Calculated properties

Formula & System & Method & Remark & ⁴⁷Ti isotropic hyperfine coupling constant [MHz] & Dipolar hyperfine constant T for ⁴⁷Ti (A∥ = a_iso + 2T) [MHz] \\
\hline
monoclinic O2Zr & Sc_Zr-Ti_Zr associate, charge 0, spin 1/2, about C1 symmetry, nucleus: Ti with 7 O at 1.81 to 2.44 Å, part of the defect, 4.21 Å from the atom with the most spin & PBEsol on HSE06 geometries & transition-metal guests' couplings missed their lab check; a lower, rearranged state exists & 0.14 & -0.02 \\